Simulation summary

formula; symmetry; method; formation energy [eV/atom]
Nb6C3N; R3; r2SCAN meta-GGA; -0.75
Tl3BeF5; I4/mcm; r2SCAN meta-GGA; -2.46
Hf2TaGe6; C222; r2SCAN meta-GGA; -0.35
ScAgZn; P63/mmc; r2SCAN meta-GGA; -0.29